BiIr2O6 (space group P-31m), 193Ir Mössbauer spectrum | r²SCAN | δ(Ir) relative to metallic Ir -0.66 mm/s
Ni2Rh4IrPt (space group P4/mmm), 193Ir Mössbauer spectrum | r²SCAN | δ(Ir) relative to metallic Ir 0.71 mm/s
orthorhombic LaRhIrAl5 (space group Imm2), 193Ir Mössbauer spectrum | r²SCAN | δ(Ir) relative to metallic Ir 1.23 mm/s
K2Sm2IrO7 (space group R-3c), 193Ir Mössbauer spectrum | r²SCAN | δ(Ir) relative to metallic Ir 1.08 mm/s
tetragonal Ir2VGa (space group I4/mmm), 193Ir Mössbauer spectrum | r²SCAN | δ(Ir) relative to metallic Ir 0.09 mm/s
CaIrAuGa2 (space group P4/nmm), 193Ir Mössbauer spectrum | r²SCAN | δ(Ir) relative to metallic Ir 0.96 mm/s
YIrAsO (space group P4/nmm), 193Ir Mössbauer spectrum | r²SCAN | δ(Ir) relative to metallic Ir -0.79 mm/s
cubic Fe3Ir (space group Fm-3m), 193Ir Mössbauer spectrum | r²SCAN | δ(Ir) relative to metallic Ir 0.70 mm/s | quadrupole splitting ΔE_Q of Ir 0.00 mm/s
orthorhombic Nb2Ru5Ir (space group Pbam), 193Ir Mössbauer spectrum | r²SCAN | δ(Ir) relative to metallic Ir 1.30 mm/s
orthorhombic SrIrIn3 (space group Pnma), 193Ir Mössbauer spectrum | r²SCAN | δ(Ir) relative to metallic Ir -0.32 mm/s
tetragonal TiNiIrGa (space group I-4m2), 193Ir Mössbauer spectrum | r²SCAN | δ(Ir) relative to metallic Ir 0.60 mm/s
VMoRhIr (space group Pmmm), 193Ir Mössbauer spectrum | r²SCAN | δ(Ir) relative to metallic Ir 1.45 mm/s
Ba2NdIrO6 (space group Fm-3m), 193Ir Mössbauer spectrum | r²SCAN | δ(Ir) relative to metallic Ir 0.07 mm/s | quadrupole splitting ΔE_Q of Ir 0.00 mm/s
tetragonal MgIr4Zn2Sn (space group P4/mmm), 193Ir Mössbauer spectrum | r²SCAN | δ(Ir) relative to metallic Ir -1.14 mm/s
MgRh4Ir (space group C2/m), 193Ir Mössbauer spectrum | r²SCAN | δ(Ir) relative to metallic Ir 0.65 mm/s
monoclinic Ag2IrO5 (space group C2/c), 193Ir Mössbauer spectrum | r²SCAN | δ(Ir) relative to metallic Ir 0.95 mm/s
tetragonal Ir2MoSi (space group P4/mmm), 193Ir Mössbauer spectrum | r²SCAN | δ(Ir) relative to metallic Ir 0.13 mm/s
monoclinic Co3Ni4Ir (space group C2/m), 193Ir Mössbauer spectrum | r²SCAN | δ(Ir) relative to metallic Ir 1.22 mm/s
rhombohedral Sc4Ir2CuZn (space group R-3m), 193Ir Mössbauer spectrum | r²SCAN | δ(Ir) relative to metallic Ir 2.07 mm/s
orthorhombic Sr3IrIn (space group Pmmn), 193Ir Mössbauer spectrum | r²SCAN | δ(Ir) relative to metallic Ir 1.92 mm/s
cubic Ra2AmIrO6 (space group Fm-3m), 193Ir Mössbauer spectrum | r²SCAN | δ(Ir) relative to metallic Ir -0.63 mm/s | quadrupole splitting ΔE_Q of Ir 0.00 mm/s
tetragonal IrPdAl2 (space group P4/mmm), 193Ir Mössbauer spectrum | r²SCAN | δ(Ir) relative to metallic Ir -0.22 mm/s
monoclinic Y2IrAl (space group P21/m), 193Ir Mössbauer spectrum | r²SCAN | δ(Ir) relative to metallic Ir 2.15 mm/s
orthorhombic IrOF2 (space group Pca21), 193Ir Mössbauer spectrum | r2SCAN+rVV10 | δ(Ir) relative to metallic Ir -1.45 mm/s